Calculated properties

## Al3Ru2 (I4/mmm, tetragonal), free-standing wire, 0.77 nm across and running along [110],, 15 atoms per repeat, as Al9Ru6, 300 K, current along the wire
DFT-r2SCAN results
remark: not checked against measurements
ballistic electrical conductance for a chemical potential shift of -0.2 eV: 4.91 G₀
ballistic electrical conductance for a chemical potential shift of -0.1 eV: 4.61 G₀
ballistic electrical conductance for a chemical potential shift of +0.1 eV: 5.42 G₀
ballistic electrical conductance for a chemical potential shift of +0.2 eV: 5.66 G₀